Simulation summary

r²SCAN+rVV10 predicts that europium magnesium bismuth antimonide (EuMg₅Bi₂Sb₂) in P3̄m1 has a cell volume per atom of 28.3 Å³ per atom.
r2SCAN predicts that BaPm2F8 in C2/m has a cell volume per atom of 15.0 Å³ per atom.